DFT results

## PbLaTe (P4/nmm)
DFT-PBE results
density: 7.98 g/cm³
energy above competing phases: 69 meV/atom
cohesive energy: 4.22 eV/atom
states at Fermi level: 0.82 per eV per atom

## NaCa3N (P63/mmc)
r2SCAN+rVV10 results
density: 1.75 g/cm³
energy above competing phases: 46 meV/atom
cohesive energy: 3.03 eV/atom
states at Fermi level: 0.47 per eV per atom

## Rh2PtSn (P4/mmm)
DFT-r2SCAN results
net moment: 0.0 μB/atom

## CrAsS (Pmn21)
r2SCAN+rVV10 results
volume: 18 Å³/atom

## K2Na4S3 (I4/mmm)
DFT-r2SCAN results
net moment: 0.0 μB/atom

## cristobalite-type boron arsenate
DFT-r2SCAN results
highest vibration at Γ, without the longitudinal shift: 980 cm⁻¹
strongest Raman line between 120 and 400 cm⁻¹: 216 cm⁻¹
scattering efficiency of the strongest Raman line between 120 and 400 cm⁻¹: 36.0 10⁻⁹ per cm and steradian
scattering efficiency of all the Raman lines between 120 and 400 cm⁻¹, longitudinal ones aside: 49.8 10⁻⁹ per cm and steradian
share of the strongest Raman line between 120 and 400 cm⁻¹ in the spectrum's area: 8 %

## Li6Al2Sn (P-3m1)
DFT-r2SCAN results
share of sunlight that a flat surface absorbs: 48 %
plasmonic quality −ε1/ε2 at 800 nm: 0.07
reflectance at 800 nm: 48 %
transmittance of daylight through a film 10 nm thick: 29 %
contrast of the reflectance between polarisations at 800 nm: 26 points
ratio of the second-greatest to the greatest of the three principal plasma energies: 1

## GeAsSe (Amm2)
r2SCAN, of the electrons alone results
birefringence: 0.496
refractive index: 3.010